First-principles data

Task: estimate the DFT (r2SCAN) result for VCsF3 (P63/mmc) (temperature: 300) (remark: without scattering by spins).
Answer: lattice thermal conductivity in its best direction at 300 K by the Boltzmann equation in r2SCAN 5.07 W/(m K), mean lattice thermal conductivity with one isotope of each element at 300 K by the Boltzmann equation in r2SCAN 2.18 W/(m K), lattice thermal conductivity along a at 300 K by the Boltzmann equation in r2SCAN 0.73 W/(m K), lattice thermal conductivity along b at 300 K by the Boltzmann equation in r2SCAN 0.73 W/(m K) and lattice thermal conductivity along c at 300 K by the Boltzmann equation in r2SCAN 5.07 W/(m K)

Q: What does DFT (r2SCAN) give for CaSrGe (Pnma) (temperature: 300)?
A: The lattice thermal conductivity in its best direction at 300 K by the Boltzmann equation in r2SCAN is 1.90 W/(m K), the mean lattice thermal conductivity with one isotope of each element at 300 K by the Boltzmann equation in r2SCAN is 1.84 W/(m K), the share of the heat-carrying phonons' scattering that is by four-phonon collisions at 300 K by the Boltzmann equation in r2SCAN is 9.7 %, the free path beyond which half of the heat is carried at 300 K by the Boltzmann equation in r2SCAN is 17.6 nm, the lattice thermal conductivity along a at 300 K by the Boltzmann equation in r2SCAN is 1.67 W/(m K) and the lattice thermal conductivity along b at 300 K by the Boltzmann equation in r2SCAN is 1.90 W/(m K).